First-principles data

Ti5VGa6 intermetallic (space group Immm)
functional: r2SCAN+SOC
density of states within about 0.4 eV of the Fermi level: 0.605 states/eV per atom

ordered ZnS0.75Te0.25 (space group I-42m)
functional: DFT-PBEsol
hole mass (harmonic mean over directions): 0.306 m_e
shear modulus (Hill average): 31.27 GPa
Young's modulus (Hill average): 81.72 GPa
elastic constant C11: 96.62 GPa
elastic constant C12: 57.21 GPa
elastic constant C13: 57.67 GPa

BaGa2Se4 (barium gallium selenide) (space group Cccm)
functional: PET-MAD-S 1.6 (machine-learned potential)
volume: 29.3 Å³/atom

Hg2Zn3Te5 (space group Cm), (010) surface, 4.4 Å film
functional: DFT-r2SCAN
calculated smallest direct gap: 2.091 eV

LaZn5Ga2 intermetallic (space group Immm), Al-for-Ga substitution, 1 in 8
functional: PET-OMAD-S (machine-learned potential)
substitution energy: 0.30 eV

Li2ReBr6 (lithium rhenium bromide) (space group P-31m), free-standing 2D crystal, 1 layer
functional: rVV10
remark: not the ground state
electron affinity: 5.32 eV

CuSn3O4 (copper tin oxide) (space group I4mm)
functional: r2SCAN+D3(BJ)
density of states within about 0.4 eV of the Fermi level: 0.213 states/eV per atom
spin polarisation near the Fermi level: -17.15 %
largest spin moment on one atom: 0.595 μB

Pb3Sn2Se5 (lead tin selenide), slab model of the (010) surface, about 9 Å thick ({100} on the underlying cubic axes), with Zn for the outermost Sn
functional: DFT-r2SCAN
electron affinity: 4.05 eV

Mn2Co21B6 (space group Fm-3m), Cu substituting for Co (3-fold site), 1 in 21
functional: DFT-HSE06
remark: doubtful: it includes the strain energy of another functional's geometry
substitution energy: -0.37 eV

Al2 Ba3 Ge1 Si1, slab model of the (100) surface, about 11 Å thick (on the ordered crystal's own axes), with Zn for the outermost Al
functional: DFT-HSE06
work function: 2.69 eV

SnSi3C2Ge2 (space group P3m1), neutral C vacancy (site 1 of 4), 48-atom cell, from the pure elements
functional: rMS-RPBEl
remark: doubtful: it includes the strain energy of another functional's geometry
formation energy: 0.21 eV

Nb2V3Al (space group P63/mmc), Mn substituting for Nb, 1 in 12
functional: DFT-PBEsol
density of states within about 0.4 eV of the Fermi level: 1.035 states/eV per atom
spin polarisation near the Fermi level: -0.69 %
net spin moment of the cell: 0.990 μB
largest spin moment on one atom: 2.037 μB

Al1 Ga3 S2 Se2 Te2 (space group P1)
functional: DFT-HSE06
formation energy: -0.73 eV/atom

Cs2NaMnH6 (cesium sodium manganese hydride) (space group P-3m1)
functional: N12-SX
calculated gap between filled and empty levels: 2.927 eV
largest spin moment on one atom: 1.916 μB

Mg3Zn2Sn intermetallic (space group P4/mmm), (110) facet, 11.7 Å film
functional: DFT (LDA)
work function: 4.10 eV

C4 Cd1 Hg1 N4 Se4 (space group P1), I-for-Se substitution, 1 in 8
functional: DFT-r2SCAN
net spin moment of the cell: 1 μB
largest spin moment on one atom: 0.280 μB

HgBiAs (mercury bismuth arsenide) (space group P3m1), neutral missing Hg atom, 27-atom cell
functional: DFT-r2SCAN
density of states within about 0.4 eV of the Fermi level: 0.218 states/eV per atom

At1 Br2 Cl1 (space group Cmc21)
functional: r2SCAN+D3(BJ)
remark: doubtful: it relaxed to a cell whose proportions differ from the given one's by over 8%
electron effective mass: 0.80 m_e

Fe3CoAl4 intermetallic (space group P4/mmm), Pb-for-Al substitution (next to 4 Co and 4 Fe), 1 in 16
functional: BEEF-vdW
density of states within about 0.4 eV of the Fermi level: 0.927 states/eV per atom
spin polarisation near the Fermi level: -50.12 %
net spin moment of the cell: 6.436 μB
largest spin moment on one atom: 0.737 μB

Mg3GaAlN4 (magnesium gallium aluminum nitride) (space group Cc), In-for-Al substitution, 1 in 4
functional: DFT-HSE06
substitution energy: 3.90 eV

Ruddlesden-Popper Ba2ZrO4, Pd-for-Zr substitution, 1 in 5
functional: HISS
calculated widest gap near the Fermi level: 4.603 eV
calculated gap between filled and empty levels: 4.603 eV

C49 ZrSi2, (100) facet, 7.3 Å film
functional: DFT-PBEsol
mean distance to the nearest neighbour: 2.504 Å
distance between the film's outermost nuclei: 5.976 Å
shortest distance between two atoms: 2.337 Å

N1 Sc3 Si1, slab model of the (100) surface, about 9 Å thick (on the ordered crystal's own axes), with Lu for the outermost Sc
functional: MS0
density of states within about 0.2 eV of the Fermi level: 0.765 states/eV per atom

HfZrAuAg intermetallic (space group P4mm), (110) facet, 9.8 Å film
functional: DFT-PBEsol
density of states within about 0.2 eV of the Fermi level: 0.729 states/eV per atom

zinc-blende ZnS, Ti-for-Zn substitution, 1 in 16
functional: vdW-DF2
substitution energy: 0.05 eV

SrNiO3 (strontium nickel oxide) (space group P63mc), (10-10) facet, 4.6 Å film
functional: DFT-r2SCAN
surface energy: 0.75 J/m2

MgTe (space group Pmmn)
functional: DFT-HSE06
calculated band gap: 3.19 eV
experiment: MgTe (phase not stated): band gap 3.49 eV

Pb5 S3 Se1 Te1 (space group Imm2)
functional: HISS+SOC
calculated smallest direct gap: 0.227 eV

Ta2PdSe6 (tantalum palladium selenide) (space group C2/m)
functional: optB88-vdW
density of states within about 0.4 eV of the Fermi level: 0.179 states/eV per atom

C1 Hf5 N4 (space group I4/mmm)
functional: DFT-r2SCAN
formation energy: -1.76 eV/atom

MgZrCo2 intermetallic (space group Fm-3m), (110) facet, 8.6 Å film
functional: HSEsol+SOC
calculated band gap: 0.00 eV

Y2Au2Pb intermetallic (space group P42/mnm)
functional: DFT-r2SCAN
remark: doubtful
density of states within about 0.4 eV of the Fermi level: 0.411 states/eV per atom